Simulation summary

Task: estimate the MEAM (force field) result for AlN (space group Fm-3m, no. 225).
Answer: energy relative to the wurtzite structure 66.22 meV/atom

Task: estimate the SCAN result for rock-salt GaN (space group Fm-3m, no. 225).
Answer: energy relative to the wurtzite structure 467.8 meV/atom